ordered Sc₀.₈Al₀.₁In₀.₁N (space group R3̄m), pressurized to 9 GPa
functional: PBE
lattice constant a: 3.148 Å
cell parameter along the c axis: 76.42 Å
mass per unit volume: 4.872 g cm⁻³
average nearest-neighbour interatomic distance: 2.209 Å
shortest Sc nearest-neighbour distance: 2.200 Å
longest Sc bond length in the first coordination shell: 2.231 Å

Ni₃Cu₃Sn₂ (space group R3m), pressurized to 20 GPa
functional: PBEsol
lattice constant a: 4.059 Å
cell parameter along the c axis: 19.94 Å
mass per unit volume: 10.58 g cm⁻³
average nearest-neighbour interatomic distance: 2.476 Å